* pristine surface of amorphous InGaZnO<sub>4</sub>, surface Ga atom (bonded to 3 O, and to C of the adsorbate; 1.8 Å below the adsorbate-free surface's top heavy atom) beside intact adsorbed C2H4, coverage 0.86 per nm²: HSE06 ΔSCF on r2SCAN+rVV10 geometries (remark: its lab check passed, but had no case like this; one small patch, and a learned potential made the glass; its calibration, in a metal, may not carry over; a bond of the surface opens) BE(Ga 2p3/2) relative to E<sub>vac</sub> of the surface prior to adsorption (single-line experimental calibration) 1122.76 eV